DFT results

Calculations on perovskite SrHfS3 (space group Pnma) with HSE06 yield a computed E_gap of 2.32 eV.